monoclinic MgBeCd₂Te₄(010) surface [Cm, #8], 8.8 Å thin film; MS1; CBM depth below vacuum: 3.34 eV
orthorhombic MgZnGa₂Al₂O₈ [Imm2, #44]; PBE0; computed largest gap near EF: 6.154 eV; computed energy gap between occupied and unoccupied states: 6.154 eV
Cd3HgSeTe3 [P3m1]; PBEsol; computed energy gap between occupied and unoccupied states: 0.000 eV
trigonal Pd₂Ga₂Al [P-3m1, #164]; PET-OMat-S (machine-learned potential); lowest ω_opt(Γ) (< 0 if imaginary): 99.78 cm⁻¹
monoclinic La₃InSn₃(100) surface [C2/m, #12], 11.4 Å thin film; PET-OMat-S (machine-learned potential); γ_surf: 0.61 J/m²
tetragonal BaYB₁₂ [P4/mmm, #123], B-site O (O_B) (site 1 of 3), substitution level 1/24; r2SCAN+rVV10 (remark: doubtful: it includes the strain energy of another functional's geometry); substitution energy: -0.50 eV
tetragonal AgAl₃(100) surface [P4/nmm, #129], 7.2 Å thin film; HISS; work function: 4.04 eV
tetragonal Rh₄CoAl₅ [P4/mmm, #123]; SevenNet-0 (machine-learned potential) (remark: without LO-TO splitting); highest-frequency Γ mode without LO–TO splitting: 372 cm⁻¹
monoclinic ZrTe₃ [P2₁/m, #11], Zr-site Ti (Ti_Zr), substitution level 1/8; optB86b-vdW; D(E) averaged from about 0.4 eV below to about 0.4 eV above EF: 0.316 states/eV per atom
monoclinic Au₃In₂Bi₂(110) surface [C2/m, #12], 4.1 Å thin film; optB88-vdW (remark: doubtful: the cells may differ in a second way, such as a distortion that only some of them made, so their differences needn't come from the stated change); work function: 4.33 eV
tetragonal SrSnS₂F [P4/nmm, #129], neutral vacancy on the Sn sublattice (V_Sn), cell size N_atoms = 40; r2SCAN; D(E) averaged from about 0.4 eV below to about 0.4 eV above EF: 0.304 states/eV per atom
tetragonal BaPdAlSi₂(100) surface [I-4m2, #119], 6.4 Å thin film; r2SCAN; computed Eg: 0.00 eV